compound	symmetry	system	theory	remark	result
isolated neutral Mg–Ru atom pair	-	lowest electronic state found, relative to the separate atoms	scalar-relativistic CCSD(T)	not checked against measurements	two-body interaction energy at 2.4 Å separation -0.605 eV
rutile stannic oxide	P42/mnm, #136	Gd-on-Sn substitution	DD-RSH-CAM	a lower state may be missing; the carriers may be the host's own; a charge may not be stable; the host's gap may be too wide; this method missed its lab check; 4f levels left out	transition level ε(0/+) measured from the VBM 0.90 eV; transition level ε(0/+) measured down from the CBM 3.24 eV
rutile phase of TiO2	-	(101) film clamped to the lattice of RuO2, space group P21/c, the ideal rutile cell's axes, single domain at 0 K and fixed strain	r²SCAN+rVV10 with PBEsol's Born charges and ε∞	this method missed its lab check; functionals disagree over twofold along one direction; undoped rutile TiO2 comes out much too soft	lowest principal static k-value 154; middle eigenvalue of the static dielectric tensor 202; maximum static dielectric eigenvalue ε_max 318
amorphous HfO2 on amorphous InGa3Zn2O8	-	Hf atom (bonded to 6 O at 2.03 to 2.25 Å; 1.1 Å into the amorphous HfO2 from the interface) in a stack	HSE06 ΔSCF	atoms' shifts narrowly missed their lab check; one small model of the interface; the frozen core made Hf's shifts 21% too large in test molecules	hafnium 4f binding energy minus its average over the interior of the amorphous HfO2 layer 0.23 eV